First-principles data

We ran B2GP-PLYP-D3(BJ)//ωB97X-D3(BJ) on the gas-phase dissociation GaCl2(NMe3) → GaCl2 + NMe3 (remark: not checked against measurements) and found that its bond dissociation energy D_0 is 1.29 eV.